{"compound": "scandium palladium telluride Sc2Pd8Te", "space_group": "P4/mmm", "method": "r2SCAN meta-GGA", "volume-specific absorption cross-section σ_abs/V of a small sphere in H₂O (400–700 nm) [μm²/μm³]": 11, "volume-specific absorption cross-section σ_abs/V of a small sphere in H₂O (700–1350 nm) [μm²/μm³]": 3.1}
{"compound": "Co-Zn compound Co3Zn4", "space_group": "I4/mmm", "method": "r2SCAN meta-GGA", "volume-specific absorption cross-section σ_abs/V of a small sphere in H₂O (400–700 nm) [μm²/μm³]": 17, "volume-specific absorption cross-section σ_abs/V of a small sphere in H₂O (700–1350 nm) [μm²/μm³]": 4.4}
{"compound": "Mn-Co-Ru compound Mn4CoRu3", "space_group": "P4/mmm", "method": "r2SCAN meta-GGA", "volume-specific absorption cross-section σ_abs/V of a small sphere in H₂O (400–700 nm) [μm²/μm³]": 10, "volume-specific absorption cross-section σ_abs/V of a small sphere in H₂O (700–1350 nm) [μm²/μm³]": 4.6}
{"compound": "Nb6SnSb", "space_group": "Amm2", "method": "r2SCAN meta-GGA", "volume-specific absorption cross-section σ_abs/V of a small sphere in H₂O (400–700 nm) [μm²/μm³]": 11, "volume-specific absorption cross-section σ_abs/V of a small sphere in H₂O (700–1350 nm) [μm²/μm³]": 3.7}
{"compound": "Ti-Fe-Ga compound TiFe4Ga3", "space_group": "Pmmm", "method": "r2SCAN meta-GGA", "volume-specific absorption cross-section σ_abs/V of a small sphere in H₂O (400–700 nm) [μm²/μm³]": 17, "volume-specific absorption cross-section σ_abs/V of a small sphere in H₂O (700–1350 nm) [μm²/μm³]": 4.5}
{"compound": "zirconium nickel tin hydride Zr6NiSn2H10", "space_group": "P-62c", "method": "r2SCAN meta-GGA", "volume-specific absorption cross-section σ_abs/V of a small sphere in H₂O (400–700 nm) [μm²/μm³]": 15, "volume-specific absorption cross-section σ_abs/V of a small sphere in H₂O (700–1350 nm) [μm²/μm³]": 5.4}
{"compound": "La-Ag-Ga compound La2Ag3Ga", "space_group": "Pmm2", "method": "r2SCAN meta-GGA", "volume-specific absorption cross-section σ_abs/V of a small sphere in H₂O (400–700 nm) [μm²/μm³]": 28, "volume-specific absorption cross-section σ_abs/V of a small sphere in H₂O (700–1350 nm) [μm²/μm³]": 5.6}
{"compound": "Ca-Ag-Ga-Al compound Ca2Ag4GaAl3", "space_group": "P-4m2", "method": "r2SCAN meta-GGA", "volume-specific absorption cross-section σ_abs/V of a small sphere in H₂O (400–700 nm) [μm²/μm³]": 32, "volume-specific absorption cross-section σ_abs/V of a small sphere in H₂O (700–1350 nm) [μm²/μm³]": 3.6}
{"compound": "yttrium scandium sulfide Y2Sc3S4", "space_group": "P-3m1", "method": "r2SCAN meta-GGA", "volume-specific absorption cross-section σ_abs/V of a small sphere in H₂O (400–700 nm) [μm²/μm³]": 42, "volume-specific absorption cross-section σ_abs/V of a small sphere in H₂O (700–1350 nm) [μm²/μm³]": 8.0}
{"compound": "calcium magnesium silicide Ca7Mg6Si14", "space_group": "P6/mmm", "method": "r2SCAN meta-GGA", "volume-specific absorption cross-section σ_abs/V of a small sphere in H₂O (400–700 nm) [μm²/μm³]": 11, "volume-specific absorption cross-section σ_abs/V of a small sphere in H₂O (700–1350 nm) [μm²/μm³]": 6.0}
{"compound": "Ba2IrAuC", "space_group": "P4/mmm", "method": "r2SCAN meta-GGA", "volume-specific absorption cross-section σ_abs/V of a small sphere in H₂O (400–700 nm) [μm²/μm³]": 25, "volume-specific absorption cross-section σ_abs/V of a small sphere in H₂O (700–1350 nm) [μm²/μm³]": 7.3}
{"compound": "potassium manganese telluride KMnTe2", "space_group": "I-4m2", "method": "r2SCAN+rVV10", "volume-specific absorption cross-section σ_abs/V of a small sphere in H₂O (400–700 nm) [μm²/μm³]": 5.3, "volume-specific absorption cross-section σ_abs/V of a small sphere in H₂O (700–1350 nm) [μm²/μm³]": 24}
{"compound": "Zr-Cu-Al compound Zr4CuAl2", "space_group": "I4mm", "method": "r2SCAN meta-GGA", "volume-specific absorption cross-section σ_abs/V of a small sphere in H₂O (400–700 nm) [μm²/μm³]": 16, "volume-specific absorption cross-section σ_abs/V of a small sphere in H₂O (700–1350 nm) [μm²/μm³]": 4.6}
{"compound": "ruthenium zinc antimonide Ru9Zn7Sb8", "space_group": "Fm-3m", "method": "r2SCAN meta-GGA", "volume-specific absorption cross-section σ_abs/V of a small sphere in H₂O (400–700 nm) [μm²/μm³]": 11, "volume-specific absorption cross-section σ_abs/V of a small sphere in H₂O (700–1350 nm) [μm²/μm³]": 6.4}
{"compound": "strontium bismuth antimonide SrBiSb2", "space_group": "P4/mmm", "method": "r2SCAN+rVV10", "volume-specific absorption cross-section σ_abs/V of a small sphere in H₂O (400–700 nm) [μm²/μm³]": 14, "volume-specific absorption cross-section σ_abs/V of a small sphere in H₂O (700–1350 nm) [μm²/μm³]": 2.3}
{"compound": "yttrium ruthenium selenide Y4RuSe3", "space_group": "Cmmm", "method": "r2SCAN meta-GGA", "volume-specific absorption cross-section σ_abs/V of a small sphere in H₂O (400–700 nm) [μm²/μm³]": 13, "volume-specific absorption cross-section σ_abs/V of a small sphere in H₂O (700–1350 nm) [μm²/μm³]": 9.5}